First-principles data

crystal & space group & theory & result \\
\hline
V$_{9}$O$_{21}$(PO$_{4}$) & I$\bar{4}$ & DFT (r2SCAN) & P-site V$_{zz}$ 2.25 ×10²¹ V/m²; EFG asymmetry parameter η at the P site 0.00 \\
Sr$_{2}$Cu$_{2}$Zn$_{15}$ & R$\bar{3}$m & DFT (r2SCAN) & Sr-site V$_{zz}$ -0.28 ×10²¹ V/m²; EFG asymmetry parameter η at the Sr site 0.00; Sr quadrupolar coupling constant C$_{Q}$ (absolute value) 2.05 MHz; maximum strontium nuclear quadrupole resonance (NQR) frequency 0.341 MHz; Cu-site V$_{zz}$ -0.34 ×10²¹ V/m²; EFG asymmetry parameter η at the Cu site 0.00 \\
TlFe$_{2}$SnCl$_{8}$ & P1 & r2SCAN+U+rVV10 & Tl-site V$_{zz}$ -4.52 ×10²¹ V/m²; EFG asymmetry parameter η at the Tl site 0.83; Sn-site V$_{zz}$ -13.1 ×10²¹ V/m²; EFG asymmetry parameter η at the Sn site 0.56 \\
Ti$_{2}$PdCu & I4/mmm & DFT (r2SCAN) & Ti-site V$_{zz}$ 0.25 ×10²¹ V/m²; EFG asymmetry parameter η at the Ti site 0.00; Ti quadrupolar coupling constant C$_{Q}$ (absolute value) 1.48 MHz; maximum titanium nuclear quadrupole resonance (NQR) frequency 0.318 MHz; Pd-site V$_{zz}$ -5.57 ×10²¹ V/m²; EFG asymmetry parameter η at the Pd site 0.00 \\
RuIrSi$_{2}$ & Cm & DFT (r2SCAN) & Ru-site V$_{zz}$ -6.62 ×10²¹ V/m²; EFG asymmetry parameter η at the Ru site 0.20; Ru quadrupolar coupling constant C$_{Q}$ (absolute value) 73.6 MHz; maximum ruthenium nuclear quadrupole resonance (NQR) frequency 21.9 MHz \\
Ca$_{3}$SiO & Imma & DFT (r2SCAN) & Si-site V$_{zz}$ -0.139 ×10²¹ V/m²; EFG asymmetry parameter η at the Si site 0.85; O-site V$_{zz}$ 0.049 ×10²¹ V/m²; EFG asymmetry parameter η at the O site 0.31; O quadrupolar coupling constant C$_{Q}$ (absolute value) 0.030 MHz; maximum oxygen nuclear quadrupole resonance (NQR) frequency 0.009 MHz \\
Mg$_{8}$Cu$_{2}$Zn & Immm & DFT (r2SCAN) & Cu-site V$_{zz}$ 0.70 ×10²¹ V/m²; EFG asymmetry parameter η at the Cu site 0.11; Cu quadrupolar coupling constant C$_{Q}$ (absolute value) 3.73 MHz; maximum copper nuclear quadrupole resonance (NQR) frequency 1.87 MHz; Zn-site V$_{zz}$ -2.15 ×10²¹ V/m²; EFG asymmetry parameter η at the Zn site 0.83 \\
ScNb$_{6}$Sn$_{5}$ & R$\bar{3}$m & DFT (r2SCAN) & Sc-site V$_{zz}$ -2.04 ×10²¹ V/m²; EFG asymmetry parameter η at the Sc site 0.00; Sc quadrupolar coupling constant C$_{Q}$ (absolute value) 10.8 MHz; maximum scandium nuclear quadrupole resonance (NQR) frequency 2.32 MHz \\